DFT results

Within LAK, CoFe [Pm-3m] is found to have a magnetic moment of 2.42 μ_B/atom. Experimentally, CoFe (Pm-3m) has a saturation moment per atom of 2.35 μB (CsCl type (B2), atomically ordered).
Within GGA-PBEsol, Mo3Fe3Al2 [#166] is found to have a magnetic moment of 0.22 μ_B/atom.
cubic dirubidium hexafluoromanganate (+0.8% equibiaxial strain in (111)) was studied in optB88-vdW+U, where its magnetic moment equals 0.33 μ_B/atom.
Within LDA, FeCoNi2B4 [Cm] is found to have a magnetic moment of 0.16 μ_B/atom.
Within RPBE, MnRhNiSi [F-43m] is found to have a magnetic moment of 1.08 μ_B/atom.
EuNi3Al6 [#59] was studied in PBE+U, where its magnetic moment equals 0.70 μ_B/atom.
BiVAs2Cl2 [#187] was studied in rev-vdW-DF2, where its magnetic moment equals 0.15 μ_B/atom.
Within GGA-PBEsol, Cu2HfVO4 [#123] is found to have a magnetic moment of 0.29 μ_B/atom.
Within LAK, CoMnAs2 [#31] is found to have a magnetic moment of 1.02 μ_B/atom.
PdNi6 [#71] (under biaxial strain of +1.6% in the (010) plane, other dimensions fixed) was studied in revPBE, where its magnetic moment equals 0.63 μ_B/atom.
ReFeAs [P-62m] (at 5 GPa) was studied in GGA-PBEsol, where its magnetic moment equals 0.09 μ_B/atom.
MnSe [I-4m2] (-3.6% biaxial strain in the (110) plane, other dimensions held) was studied in GGA-PBE, where its magnetic moment equals 0.00 μ_B/atom.
Within GGA-PBE, SrCo4B [#62] is found to have a magnetic moment of 0.70 μ_B/atom.
Within RPBE, VFePt3Ni3 [#115] is found to have a magnetic moment of 0.73 μ_B/atom.
Within GGA-PBE, MnNiSb [F-43m] (on the lattice of MnPtSb) is found to have a magnetic moment of 1.37 μ_B/atom. When unstrained MnNiSb (half-Heusler, F-43m) is measured, the saturation moment per atom is 1.3 μB (approximate value).
Within GGA-PBE, TaNbCo4 [#216] (+2% strain along [001], no Poisson relaxation) is found to have a magnetic moment of 0.18 μ_B/atom.